DFT results

orthorhombic OsP2(101)/cubic InP(100) interface by r2SCAN+rVV10 => shortest distance across 2.12 Å, interface dipole -0.678 eV